Calculated properties

Ge2BiSb3Te8 (Cm), -2.4% uniaxial strain along [100], other dimensions held
functional: AM05
calculated band gap: 0.00 eV

Al3CuPtRh (Pmmm)
functional: PBEsol
calculated band gap: 0.00 eV

LiCu2F5 (Cmcm), -1.2% uniaxial strain along [001]
functional: PBEsol
calculated band gap: 0.00 eV

Ba2RuNbO6 (P4/mmm), at 1.5 GPa
functional: PBEsol
calculated band gap: 0.00 eV

kesterite-type ZnCu2GeTe4, -0.8% biaxial strain in the (001) plane
functional: PBEsol
calculated band gap: 0.00 eV

CdCaF4 (P4/nmm)
functional: HSE06@PBE
calculated band gap: 4.14 eV

alpha-cristobalite SiO2, +1% uniaxial strain along [110]
functional: SCAN
calculated band gap: 5.96 eV
observed: unstrained SiO2 (amorphous, fused silica): band gap = 8.9 eV

SnTiSr2O6 (I4/m), -3% biaxial strain in the (100) plane
functional: optB88-vdW
calculated band gap: 3.01 eV